Crystal; Space group; System; experiment; Method; Remark; Result
NbMo3S2Se6; P3m1; neutral Mo interstitial, 36-atom cell, from the pure elements; -; revTPSS; doubtful: it includes the strain energy of another functional's geometry; energy of formation 1.4 eV
ZrIBr2; Amm2; Te_{I}, substituted fraction x = 1/8; -; rVV10; -; energy of substitution 0.6 eV
Rb4Hg2O (010); C2/m; thickness t = 8.5 Å; -; r2SCAN+D3(BJ)-ATM; doubtful: the cells may differ in a second way, such as a distortion that only some of them made, so their differences needn't come from the stated change; E_surf 0.2 J/m²
tantalum hemicarbide (10-10); P-31m; thickness t = 10.9 Å; bulk Ta2C (hexagonal L'3 type, P63/mmc): band gap = 0 eV (a metal, no gap); HSE06 hybrid DFT; -; calculated bandgap energy 0.0 eV
TiIrAl3; Pm-3m; V_{Ir} (q = 0), 30 atoms per supercell; -; PBEsol+DMFT; -; "largest paramagnetic-state d-shell local moment at long times 0.616 μB; largest instantaneous d-shell magnetic moment 1.762 μB"
ZrTiCu (110); I4mm; thickness t = 8.6 Å; -; HSE06 hybrid DFT; -; work function Φ 3.9 eV
Ti2Pd2Ag; P4/mbm; (100) surface, 11.1 Å film; -; r2SCAN meta-GGA; -; density of electronic states g(E) within roughly 0.2 eV on either side of the Fermi level 1.156 states/eV per atom
SrMg6Ga2; P4/mmm; Al_{Mg} (site 1 of 3), substituted fraction x = 1/24; -; vdW-DF-cx; -; density of electronic states g(E) within roughly 0.4 eV on either side of the Fermi level 0.391 states/eV per atom
Cu2FeSiS4; Pmn21; Ga_{Si}, substituted fraction x = 1/4; -; SOGGA11; -; "total magnetization of the cell 16.92 μB; largest on-site spin moment 3.254 μB"
SrHfIr2Al (100); I-4m2; thickness t = 8.5 Å; -; r2SCAN meta-GGA; -; density of electronic states g(E) within roughly 0.2 eV on either side of the Fermi level 0.506 states/eV per atom
Cd2Hg5Te7; I-4m2; -; -; HISS; -; "calculated largest energy gap near the Fermi level 0.641 eV; calculated energy of the lowest unoccupied state relative to the highest occupied state 0.641 eV"
Ba2Mg6Ge3; P-62m; -; -; DFT-LDA; doubtful: it includes the strain energy of another functional's geometry; formation energy per atom -0.4 eV/atom
SrYGa4 (100); I-4m2; thickness t = 6.3 Å; -; r2SCAN+SOC; doubtful: it includes the strain energy of another functional's geometry; E_surf 1.1 J/m²
anticotunnite magnesium silicide (001); -; thickness t = 8.0 Å; -; EV93; -; density of electronic states g(E) within roughly 0.2 eV on either side of the Fermi level 0.179 states/eV per atom
MgNiSi; P4/nmm; Au_{Ni}, substituted fraction x = 1/8; -; WC; -; density of electronic states g(E) within roughly 0.4 eV on either side of the Fermi level 0.490 states/eV per atom
ε-Ti2N; P42/mnm; (101) surface, 7.7 Å film; -; DFT (PBEsol); -; density of electronic states g(E) within roughly 0.2 eV on either side of the Fermi level 1.118 states/eV per atom
Sr2NiO3Cl; P4/nmm; -; -; PBEsol+DMFT; -; "largest paramagnetic-state d-shell local moment at long times 0.920 μB; largest instantaneous d-shell magnetic moment 1.448 μB; ratio of the quasiparticle effective mass to the band mass 2.829"
LaZnIn; P63mc; Cd substituting for Zn, 1 in 8; -; SevenNet-l3i5 (machine-learned potential); -; energy of substitution 0.0 eV
iridium tetrafluoride (100); Fdd2; thickness t = 14.0 Å; -; DFT (PBEsol); -; magnetic moment per atom 0.3 μB per atom
Ba2Pd6SiP; R-3m; V_{Ba} (q = 0), vs. pure elements, 30 atoms/cell; -; PET-MAD-S 1.6 (machine-learned potential); -; energy of formation 3.9 eV
Rb3NiO2; P41212; V_{Rb} (q = 0) (12-fold site), 24 atoms per supercell; -; HSE06 hybrid DFT; -; "calculated energy of the lowest unoccupied state relative to the highest occupied state 0.567 eV; total magnetization of the cell 5 μB; largest on-site spin moment 1.448 μB"
L12 Pd3Sn; Pm-3m; Ru substituting for Sn, 1 in 8; -; r2SCAN+rVV10; -; energy of substitution 3.2 eV
Na6CdGe2 (010); C2/m; thickness t = 7.8 Å; -; HSE12s; -; calculated bandgap energy 0.0 eV
Co2AlGe; P4/mmm; V_{Ge} (q = 0), vs. pure elements, 32 atoms/cell; -; HSE06 hybrid DFT; doubtful: it includes the strain energy of another functional's geometry; energy of formation 1.8 eV
Ti3InS6; R-3; Sc_{In}, substituted fraction x = 1/4; -; r2SCAN+rVV10; doubtful; density of electronic states g(E) within roughly 0.4 eV on either side of the Fermi level 0.570 states/eV per atom
InGaAl3Sb5; Imm2; (010) surface, 4.4 Å film; -; HSE06 hybrid DFT; -; E_vac − E_CBM 3.7 eV
GaSnTe; R-3m; -; -; r2SCAN+D3(BJ); -; volume 32 Å³ per atom
Nb3S4; P63/m; Ta_{Nb}, substituted fraction x = 1/12; -; optB88-vdW; doubtful: it includes the strain energy of another functional's geometry; energy of substitution 0.3 eV
NbMo3S6Se2; Pm; As_{Se} (next to 1 Mo and 2 Nb), substituted fraction x = 1/4; -; rVV10; -; density of electronic states g(E) within roughly 0.4 eV on either side of the Fermi level 0.339 states/eV per atom
AgHg2AlS4; I-42m; In_{Hg}, substituted fraction x = 1/8; -; DFT (PBEsol); -; energy of substitution -0.2 eV
Li2CdSiTe3Se; Cm; -; -; PET-OMAD-S (machine-learned potential); -; formation energy per atom -0.6 eV/atom
CrRu2Zn; P4/mmm; -; -; HSE06 hybrid DFT; -; incompressibility 239 GPa